Simulation summary

Compound  Symmetry  Functional  Result
Cd6Zn2SSe7  P3m1  MACE-MPA-0 (machine-learned potential)  Hill-averaged shear modulus GH 15.21 GPa; Young's modulus E in the Hill approximation 40.92 GPa; elastic stiffness constant C11 63.81 GPa; elastic stiffness constant C12 35.66 GPa; elastic stiffness constant C13 28.89 GPa; elastic stiffness constant C33 83.12 GPa
BaSrCu2As2  P-3m1  MACE-MPA-0 (machine-learned potential)  Hill-averaged shear modulus GH 35.34 GPa; Young's modulus E in the Hill approximation 85.86 GPa; elastic stiffness constant C11 110.9 GPa; elastic stiffness constant C12 27.46 GPa; elastic stiffness constant C13 26.27 GPa; elastic stiffness constant C33 76.38 GPa
ordered ZnPbAs0.5PSb0.5  #5  PET-MAD-S 1.6 (machine-learned potential)  Hill-averaged shear modulus GH 25.09 GPa; Young's modulus E in the Hill approximation 65.30 GPa; Poisson's ratio (Voigt–Reuss–Hill average) 0.301; longitudinal sound velocity vl (polycrystalline) 3.749 km s⁻¹; polycrystalline transverse sound velocity 1.999 km s⁻¹; Debye temperature ΘD from the average sound velocity 222.8 K
ordered ScSi0.25Ge0.75  #8  PET-OMAD-S (machine-learned potential)  Hill-averaged shear modulus GH 64.56 GPa; Young's modulus E in the Hill approximation 158.1 GPa; highest zone-center phonon frequency of the computed cell 340.3 cm⁻¹; mixing enthalpy with respect to Cmcm ScSi and Cmcm ScGe 4.560 meV/atom; Poisson's ratio (Voigt–Reuss–Hill average) 0.224; longitudinal sound velocity vl (polycrystalline) 6.133 km s⁻¹